* chlorinated rutile TiO2(110), with 2.6 terminal Cl and 2.6 bridging Cl per nm², O atom (bonded to H and C; donating an H bond to O) of intact adsorbed HCOOH, surface coverage 0.87 nm⁻²: PBEsol ΔSCF on r2SCAN+rVV10 geometries (remark: its lab check passed, but had no case like this) core-level O 1s binding energy (from the vacuum level of the adsorbate-free surface, calibrated to one measured line) 539.70 eV, core-level O 1s binding-energy shift (relative to the substrate's own line) 3.17 eV